[HSE06] Sn2Ca2Ba2As3P [Cm]: ρ = 4.697 g/cc, average nearest-neighbour interatomic distance = 2.864 Å, cell length a = 17.77 Å, b lattice parameter = 4.095 Å, lattice constant c = 8.241 Å, angle between the a and c axes of the conventional cell = 90.25 °
[HSE06] Rb2InBiI6 [R3], Br substituting for I (site 2 of 2), 1 in 24: ΔE_sub = -0.4 eV
[mBEEF] In3Ti2 [P4/m], Ta substituting for Ti, 1/12 substitution: density of states within about 0.4 eV of the Fermi energy = 0.583 states/eV per atom
[HSE06] CoPS [Pmn21] (remark: doubtful: it includes the strain energy of another functional's geometry): ΔH_f = -0.6 eV/atom
[r²SCAN] Sn2GaLa6 [P-62m], (10-10) face, d_slab = 14.1 Å: electron work function = 2.6 eV
[PBEsol+D3(BJ)] Al2GaTe3 [C2/m], two-dimensional (2D) nanosheet, 2-layer: ionisation energy = 4.8 eV
[HSE06] HgCu2I4 [P-42m], neutral H interstitial, supercell size: 28 atoms, reference: pure elements (remark: doubtful: it includes the strain energy of another functional's geometry): energy of formation = 1.5 eV
[HSE06] Ni3Pt2 [I4/mmm], (1 1 0) face, d_slab = 3.8 Å (remark: doubtful: the cells may be in different spin or electronic states, so their differences needn't come from the stated change): density of states within about 0.2 eV of the Fermi energy = 0.332 states/eV per atom, spin polarization P close to the Fermi level = -36.01 %, largest atomic spin magnetic moment = 1.313 Bohr magnetons
[r²SCAN+D3(BJ)] SrN [C2/m], (0 0 1) face, d_slab = 6.6 Å: electron work function = 1.8 eV
[HSE03+SOC] InBiSe3 [Pnma]: calculated direct band gap = 1.507 eV
[PBEsol] GaAgAu2Ba [I-4m2], (1 0 0) face, d_slab = 6.7 Å: surface energy per unit area = 0.8 J/m2
[PET-OMAD-S (machine-learned potential)] Rh3W [Pm-3m]: ΔH_f = -0.3 eV/atom
[MS-B86bl] MnTa2 [I4/mmm], (0 0 1) face, d_slab = 4.8 Å: magnetic moment per atom = 0.2 μB/atom
[WC] BSiPN4 [R3], neutral N vacancy (3-fold site), 56-atom cell: cell spin magnetic moment = 1 Bohr magnetons, largest atomic spin magnetic moment = 0.186 Bohr magnetons
[PBEsol] MnFe2Ni2 [R-3m], (0001) surface, 4.0 Å film: surface energy per unit area = 2.6 J/m2
[r²SCAN] TiNi [P2_1/m], (1 0 0) face, d_slab = 11.3 Å: density of states within about 0.2 eV of the Fermi energy = 0.723 states/eV per atom
[LDA] GaAgSTe [Cc] (remark: doubtful: it includes the strain energy of another functional's geometry): ΔH_f = -0.4 eV/atom
[r²SCAN+rVV10] Cu3NiCo [R3m] (remark: doubtful: it includes the strain energy of another functional's geometry): ΔH_f = 0.1 eV/atom
[HISS] Bi2Ag2Ba [P-1], Zn substituting for Ag (6-fold site), 1/12 substitution: density of states within about 0.4 eV of the Fermi energy = 0.206 states/eV per atom
[LDA] SnVS4 [Imma], (1 1 0) face, d_slab = 7.4 Å: electron work function = 5.8 eV
[MVS] Cu2Ni3Ir [P-3m1]: density of states within about 0.4 eV of the Fermi energy = 0.894 states/eV per atom, spin polarization P close to the Fermi level = -62.13 %
[r²SCAN+D3(BJ)] MoTaSSe3 [P3m1], neutral Ta interstitial, periodic cell with 48 atoms: density of states within about 0.4 eV of the Fermi energy = 0.322 states/eV per atom
[OFR2] Ag3HfS4 [P-43m], Zr substituting for Hf, 1/4 substitution (remark: doubtful: it includes the strain energy of another functional's geometry): ΔE_sub = 0.0 eV
[r²SCAN-L] HgCsFCl2 [P2_1/m], S substituting for F, 1/6 substitution: cell spin magnetic moment = 1.003 Bohr magnetons, largest atomic spin magnetic moment = 0.486 Bohr magnetons
[r²SCAN+D3(BJ)-ATM] NaSeAsS [Cc], neutral As monovacancy, periodic cell with 32 atoms: cell spin magnetic moment = 1 Bohr magnetons, largest atomic spin magnetic moment = 0.261 Bohr magnetons
[r²SCAN] GaCd4P7 [P1], mid pair: pair interaction energy E_int (negative values indicate attraction) = -0.219 eV
[PBEsol] Zr3C2O [C2/m] (remark: without LO-TO splitting): highest phonon wavenumber at q = 0 (without LO–TO splitting) = 621 cm^-1
[HSE06@PBE] Zn2MgS3 [I-4m2], (1 0 0) face, d_slab = 3.8 Å: ionisation energy = 7.1 eV
[PBEsol] TiNb2C3 [C2/m], (0 1 0) face, d_slab = 14.0 Å: surface energy per unit area = 3.6 J/m2
[PBEsol] AlNi4Fe [C2/m], (1 0 0) face, d_slab = 11.4 Å: density of states within about 0.2 eV of the Fermi energy = 0.919 states/eV per atom, spin polarization P close to the Fermi level = -39.45 %, largest atomic spin magnetic moment = 2.585 Bohr magnetons
[r²SCAN] SrCu3Ge2 [P63/mmc]: cell length a = 4.114 Å, lattice constant c = 14.51 Å
[SCAN] PbAt2 [P6_3mc] (remark: doubtful: it includes the strain energy of another functional's geometry): ΔH_f = -0.8 eV/atom